Calculated properties

At the r2SCAN+D3(BJ) level, W4S3Se5 (space group P3m1) (+1.2% biaxial strain in the (0001) plane) shows a strain perpendicular to the (0001) plane of -0.463 %.

At the HSE06+D3 level, Ca₂Al₂Se₅ (space group No. 164) ((0001) biaxial strain, ε = +0.5%) shows a strain perpendicular to the (0001) plane of -0.389 %.

At the DFT (r2SCAN) level, Cd₂SSe (space group No. 160) ((0001) biaxial strain, ε = -1.5%) shows a strain perpendicular to the (0001) plane of 1.358 %.

At the DFT (r2SCAN) level, SiGe₃ (space group No. 160) ((0001) biaxial strain, ε = -3%) shows a strain perpendicular to the (0001) plane of 1.104 %.

At the DFT (r2SCAN) level, Rb4KH5 (space group R-3m) (-1% biaxial strain in the (0001) plane) shows a strain perpendicular to the (0001) plane of 0.635 %.

At the DFT (r2SCAN) level, Mg4ZnS3Se2 (space group R3m) (+1% biaxial strain in the (0001) plane) shows a strain perpendicular to the (0001) plane of -0.719 %.

According to HSE06+D3, Sr₂TeI₂ (space group No. 164) ((0001) biaxial strain, ε = +2%) has a strain perpendicular to the (0001) plane of -1.976 %.

At the r2SCAN+D3(BJ) level, Sn₃S₅Se (space group No. 157) ((0001) biaxial strain, ε = +0.75%) shows a strain perpendicular to the (0001) plane of -0.614 %.